Simulation summary

| Compound | Space group | Case | observed | Method | Remark | Result |
|---|---|---|---|---|---|---|
| 3R-MoSSe | R3m | at 4 GPa | - | DFT-LDA | - | calculated lowest direct band-gap energy E_dir 1.768 eV |
| NbMo7 | Im-3m | - | - | DFT (PBEsol) | - | density of states within about 0.2 eV of the Fermi energy 0.574 states/eV per atom |
| orthorhombic ScNbO₄ (scandium orthoniobate) | Cmmm | uniaxial [100] strain of +1.5% | - | DFT (PBE) | - | mean atomic volume 12.2 A^3/atom |
| rhombohedral CdNiSe₂ | R3m | +1.6% biaxial strain in (0001), no Poisson relaxation | - | PET-OMat-S (machine-learned potential) | - | strain energy 4.466 meV per atom; average in-plane normal stress (+ tensile, − compressive) 1.815 GPa |
| tetragonal P₂O₂S | I4/mmm | - | - | MACE-MPA-0 (machine-learned potential) | - | ΔE_f -0.17 eV per atom |
| beta-quartz silicon(IV) oxide | - | uniaxial [1-100] strain of +3% | unstrained SiO2 (β-quartz, P6222): density 2533 kg/m³ (high-temperature phase); unstrained SiO2 (β-quartz, P6422): a = 5, c = 5.46 Å | DFT (PBEsol) | - | lattice parameter a 5.218 angstrom; unit-cell parameter c 5.497 angstrom; ρ_calc 2.349 g cm⁻³; ⟨d_NN⟩ 1.628 angstrom; minimum distance from Si to its nearest neighbors 1.625 angstrom; longest Si–X distance (X = first-shell neighbor) 1.631 angstrom |
| cubic RuCo | Pm-3m | - | - | PET-OMat-S (machine-learned potential) | - | ΔE_f 0.33 eV per atom |
| fluorite titanium(IV) oxide | - | - | - | DFT (PBEsol) | - | ΔE relative to Pbcn 237.3 meV per atom |
| tetragonal Zn₂SSe | P-4m2 | biaxially strained by +1.6% in the (110) plane | - | Stillinger-Weber (force field) | without LO-TO splitting | maximum zone-center phonon frequency (no LO-TO splitting) 436 cm-1 |
| trigonal Mo₂Se₃Te | P3m1 | - | - | GLLB-SC | - | m_h* (harmonic average over directions) 1.175 m₀ |
| triclinic PtSSe | P1 | - | - | PET-OMat-S (machine-learned potential) | doubtful: it includes the strain energy of another functional's geometry | ΔE vs. P3m1 order -8.277 meV per atom |
| tetragonal TiTaMo₂ | P4/mmm | - | - | r2SCAN meta-GGA | - | density of states within about 0.2 eV of the Fermi energy 1.237 states/eV per atom; average electron speed at the Fermi level 4.568 10⁵ m/s |